Compound	Space group	Method	Modulus of elasticity in shear [GPa]	E [GPa]
Mn3SiB	Pm-3m	DFT-r2SCAN	71	162
CoAuO2	R-3m	DFT-r2SCAN	74	200
Ni3AuH	Pm-3m	DFT-r2SCAN	76	201
MgZr2CN2	P-3m1	DFT-r2SCAN	141	343